compound  case  functional  mean length of the stretching bonds [Å]
α-cristobalite SiO2(101) surface with 4.9 single silanol groups per nm²  band of the antisymmetric Si-O stretch of O bonded to two Si (one mode per cell) at the reacting site before the step O-SiMe3* + HfCl4 → O-HfCl3* + SiMe3Cl (earlier: SiMe3(NMe2) binds at O-H and loses NMe2 as HNMe2), 1.6 nm² cell  GGA-PBEsol  1.637